First-principles data

HSE06 on r2SCAN geometries predicts that an O atom (bonded to 3 In and 1 Zn; 2.85 Å from the defect) at an O vacancy with one H 2.3 Å away (charge -1; as H on metal; the missing O was bonded to 1 In and 2 Zn; the metals nearest to the vacant site are Zn at 1.5 Å, Zn at 1.6 Å, In at 1.8 Å, In at 3.0 Å and In at 3.7 Å) in amorphous In-Zn oxide (In:Zn = 5:1) (remark: such values missed their lab check; a learned potential made the glass; it may ionize in a larger cell; metals trap two of the electrons, and in HSE06 such forms are almost never as stable as charge +1) has a ¹⁷O quadrupole coupling constant (C_Q) of 1.71 MHz.
HSE06 on r2SCAN geometries gives an O atom (bonded to 1 In and 2 Ga; 3.31 Å from the defect) at an O vacancy holding two H (charge 0; as two H on metals; the missing O was bonded to 1 In and 2 Ga; nearest metals Ga at 1.9 Å, Ga at 2.0 Å, In at 2.5 Å, In at 3.1 Å and In at 3.3 Å) in amorphous In-Ga-O with In:Ga = 2:1 (remark: such values missed their lab check; a learned potential made the glass) a ¹⁷O quadrupole coupling constant (C_Q) of 5.90 MHz.
LAK on r2SCAN geometries predicts that an O atom (bonded to 2 Ga and 1 Zn; 2.22 Å from the defect) at an O vacancy holding two H (charge 0; as two H on metals; the missing O was bonded to 3 Ga; nearest metals Ga at 1.7 Å, Ga at 1.9 Å, Ga at 2.1 Å, Zn at 2.9 Å and Ga at 3.0 Å) in amorphous Ga-Zn oxide (Ga:Zn = 5:1) (remark: such values missed their lab check; a learned potential made the glass) has a ¹⁷O quadrupole coupling constant (C_Q) of 4.20 MHz.
LAK on r2SCAN geometries predicts that an O atom (bonded to 2 Ga and 1 Zn; 3.38 Å from the defect) at interstitial H (charge +1; as a hydroxyl; nearest metals Ga at 2.3 Å, In at 2.6 Å, In at 2.7 Å, In at 2.9 Å and In at 2.9 Å) in amorphous InGaZnO_x (In/Ga/Zn molar ratio 2/3/1) (remark: such values missed their lab check; a learned potential made the glass) has a ¹⁷O quadrupole coupling constant (C_Q) of 5.04 MHz.
HSE06 on r2SCAN geometries gives an O atom (bonded to 2 In and 1 Ga; 2.70 Å from the defect) at interstitial H (charge -1; as H on metal; nearest metals In at 1.8 Å, In at 1.9 Å, In at 2.7 Å, In at 3.0 Å and Zn at 3.2 Å) in amorphous InGaZnO_x (In/Ga/Zn molar ratio 3/2/1) (remark: such values missed their lab check; a learned potential made the glass; usually not the lowest form at this charge) a ¹⁷O quadrupole coupling constant (C_Q) of 4.82 MHz.
LAK on r2SCAN geometries predicts that an O atom (bonded to 2 Ga and 1 Zn; 3.40 Å from the defect) at an O vacancy (charge 0; the missing O was bonded to 1 Ga and 2 Zn; nearest metals Zn at 1.5 Å, Ga at 1.7 Å, Zn at 1.9 Å, Ga at 3.2 Å and In at 3.6 Å) in amorphous InGaZnO_x (In/Ga/Zn molar ratio 1/4/1) (remark: such values missed their lab check; a learned potential made the glass; includes a lasting rearrangement of the glass) has a ¹⁷O quadrupole coupling constant (C_Q) of 5.44 MHz.
r²SCAN predicts that an O atom (bonded to 2 Ga and 1 Zn at 1.83 to 1.98 Å) (the lower in coupling of 2 such) in amorphous Ga-Zn-O with Ga:Zn = 2:1 (quenched structure 8, no defects) (remark: such values missed their lab check; a learned potential made the glass; the sign means little, as η is near 1) has a ¹⁷O quadrupole coupling constant (C_Q) of -5.65 MHz and an EFG tensor asymmetry of 0.90.
HSE06 on r2SCAN geometries predicts that an O atom (neighbours Ga at 1.82 Å (which has 4 O), Ga at 1.89 Å (4 O), In at 2.18 Å (6 O); 3.84 Å from the defect) at an O vacancy holding one H (charge +1; as H on metal; the missing O was bonded to 1 In and 2 Ga; nearest metals Ga at 1.6 Å, In at 2.2 Å, Ga at 2.8 Å, In at 3.4 Å and Ga at 3.6 Å) in amorphous In-Ga oxide (In:Ga = 1:1) (remark: such values missed their lab check; a learned potential made the glass; includes a lasting rearrangement of the glass) has a ¹⁷O quadrupole coupling constant (C_Q) of 3.90 MHz and an EFG tensor asymmetry of 0.57.
HSE06 on r2SCAN geometries gives an O atom (bonded to 2 In and 1 Zn; 3.45 Å from the defect) at interstitial H (charge +1; as a hydroxyl; nearest metals In at 2.6 Å, Ga at 2.6 Å, In at 2.7 Å, In at 3.1 Å and In at 3.2 Å) in amorphous InGaZnO_x (In/Ga/Zn molar ratio 2/1/3) (remark: such values missed their lab check; a learned potential made the glass; includes a lasting rearrangement of the glass) a ¹⁷O quadrupole coupling constant (C_Q) of 5.89 MHz.
HSE06 on r2SCAN geometries predicts that an O atom (neighbours Ga at 1.82 Å (which has 3 O), Ga at 1.87 Å (4 O), In at 2.38 Å (5 O); 2.36 Å from the defect) at an O vacancy holding one H (charge +1; as H on metal; the missing O was bonded to 1 In and 2 Ga; nearest metals Ga at 1.9 Å, In at 2.1 Å, Ga at 2.4 Å, Zn at 2.8 Å and In at 3.6 Å) in amorphous InGaZnO_x (In/Ga/Zn molar ratio 1/2/1) (remark: such values missed their lab check; a learned potential made the glass) has a ¹⁷O quadrupole coupling constant (C_Q) of 7.05 MHz and an EFG tensor asymmetry of 0.25.
HSE06 on r2SCAN geometries predicts that an O atom (bonded to 3 In and 1 Zn at 1.92 to 2.29 Å) in amorphous In-Zn oxide (In:Zn = 2:1) (defect-free, quenched sample 4) (remark: such values missed their lab check; a learned potential made the glass) has a ¹⁷O quadrupole coupling constant (C_Q) of 3.47 MHz.
HSE06 on r2SCAN geometries predicts that an O atom (bonded to 2 In and 2 Zn at 1.96 to 2.34 Å) in amorphous In-Zn oxide (In:Zn = 1:2) (defect-free, quenched sample 7) (remark: such values missed their lab check; a learned potential made the glass) has a ¹⁷O quadrupole coupling constant (C_Q) of -1.30 MHz.
HSE06 on r2SCAN geometries predicts that an O atom (bonded to 1 Ga and 3 Zn; 3.94 Å from the defect) at interstitial H (charge -1; as H on metal; nearest metals Zn at 1.6 Å, Zn at 1.8 Å, Ga at 2.5 Å, Zn at 3.1 Å and Zn at 3.3 Å) in amorphous InGaZnO_x (In/Ga/Zn molar ratio 1/3/6) (remark: such values missed their lab check; a learned potential made the glass; usually not the lowest form at this charge) has a ¹⁷O quadrupole coupling constant (C_Q) of 2.90 MHz.
HSE06 on r2SCAN geometries gives an O atom (bonded to 3 Ga at 1.82 to 1.94 Å) in amorphous Ga2O3 (defect-free, quenched sample 6) (remark: such values missed their lab check; a learned potential made the glass) a ¹⁷O quadrupole coupling constant (C_Q) of 5.46 MHz.
r²SCAN predicts that an O atom (bonded to 2 In and 2 Ga; 3.47 Å from the defect) at interstitial H (charge +1; as a hydroxyl; nearest metals Ga at 2.5 Å, Ga at 2.6 Å, Ga at 2.8 Å, Ga at 2.9 Å and In at 3.1 Å) in amorphous In-Ga-O with In:Ga = 1:2 (remark: such values missed their lab check; a learned potential made the glass; includes a lasting rearrangement of the glass) has a ¹⁷O quadrupole coupling constant (C_Q) of 2.96 MHz and an EFG tensor asymmetry of 0.47.
LAK on r2SCAN geometries gives an O atom (bonded to 2 Ga and 1 Zn; 2.86 Å from the defect) at an O vacancy holding one H (charge -1; as H on metal; the missing O was bonded to 2 Ga and 1 Zn; nearest metals Ga at 1.2 Å, Ga at 1.8 Å, Zn at 2.1 Å, Ga at 3.4 Å and Ga at 3.7 Å) in amorphous Ga-Zn oxide (Ga:Zn = 1:1) (remark: such values missed their lab check; a learned potential made the glass; metals trap two of the electrons) a ¹⁷O quadrupole coupling constant (C_Q) of 4.78 MHz.
r²SCAN gives an O atom (bonded to 1 In and 3 Zn; 2.02 Å from the defect) at interstitial H (charge +1; as a hydroxyl; nearest metals Zn at 2.2 Å, Zn at 2.3 Å, Zn at 2.5 Å, Zn at 2.7 Å and Zn at 2.7 Å) in amorphous In-Zn-O with In:Zn = 1:3 (remark: such values missed their lab check; a learned potential made the glass) a ¹⁷O quadrupole coupling constant (C_Q) of -2.12 MHz and an EFG tensor asymmetry of 0.85.
LAK on r2SCAN geometries gives an O atom (bonded to 3 In; 3.18 Å from the defect) at an O vacancy (charge +2; the missing O was bonded to 4 In; nearest metals In at 2.2 Å, In at 2.4 Å, In at 2.7 Å, In at 2.8 Å and In at 3.5 Å) in amorphous In-Ga-Zn oxide (In:Ga:Zn = 10:1:1) (remark: such values missed their lab check; a learned potential made the glass) a ¹⁷O quadrupole coupling constant (C_Q) of 4.66 MHz.
HSE06 on r2SCAN geometries gives an O atom (bonded to 2 In and 1 Ga; to 3 In and 1 Ga without the defect; 3.07 Å from the defect) at an O vacancy with one H 3.7 Å away (charge -1; as H on metal; the missing O was bonded to 2 In and 1 Ga; the metals nearest to the vacant site are In at 2.0 Å, In at 2.0 Å, In at 3.4 Å, In at 3.4 Å and In at 3.5 Å) in amorphous In-Ga oxide (In:Ga = 3:1) (remark: such values missed their lab check; a learned potential made the glass; metals trap two of the electrons, and in HSE06 such forms are almost never as stable as charge +1) a ¹⁷O quadrupole coupling constant (C_Q) of 4.43 MHz.
LAK on r2SCAN geometries predicts that an O atom (neighbours Zn at 1.88 Å (which has 4 O), Zn at 1.95 Å (4 O), Zn at 1.99 Å (4 O), Zn at 2.02 Å (4 O); 2.68 Å from the defect) at an O vacancy with one H 2.3 Å away (charge -1; as H on metal; the missing O was bonded to 2 Ga and 1 Zn; the metals nearest to the vacant site are Ga at 1.6 Å, Ga at 1.8 Å, Zn at 2.5 Å, Zn at 2.9 Å and Zn at 3.3 Å) in amorphous Ga-Zn-O with Ga:Zn = 1:5 (remark: such values missed their lab check; a learned potential made the glass; metals trap two of the electrons, and in HSE06 such forms are almost never as stable as charge +1) has a ¹⁷O quadrupole coupling constant (C_Q) of 2.14 MHz and an EFG tensor asymmetry of 0.59.
r²SCAN predicts that an O atom (bonded to 3 Ga; 2.46 Å from the defect) at interstitial H (charge -1; as a hydroxyl; nearest metals Ga at 2.4 Å, Ga at 2.5 Å, Ga at 2.5 Å, Ga at 2.7 Å and Ga at 2.8 Å) in amorphous In-Ga-O with In:Ga = 1:5 (remark: such values missed their lab check; a learned potential made the glass; metals trap two of the electrons, and in HSE06 such forms are almost never as stable as charge +1) has a ¹⁷O quadrupole coupling constant (C_Q) of 4.01 MHz and an EFG tensor asymmetry of 0.51.
LAK on r2SCAN geometries predicts that an O atom (bonded to 1 In and 3 Zn; to 1 Ga and 2 Zn without the defect; 2.66 Å from the defect) at an O vacancy holding two H (charge 0; as two H on metals; the missing O was bonded to 1 In and 3 Zn; nearest metals Zn at 1.8 Å, In at 1.9 Å, Zn at 2.0 Å, Zn at 3.2 Å and Zn at 3.2 Å) in reduced-density amorphous InGaZnO4 (ρ = 4.75 g cm⁻³) (remark: such values missed their lab check; a learned potential made the glass; includes a lasting rearrangement of the glass) has a ¹⁷O quadrupole coupling constant (C_Q) of 2.30 MHz.